DFT results

According to HSE06, Pt5In in C2/m has a density of states within about 0.4 eV of the Fermi energy of 0.669 states/eV per atom.

According to HISS, Mo5CuAl2 in P-4m2 has a density of states within about 0.4 eV of the Fermi energy of 0.395 states/eV per atom.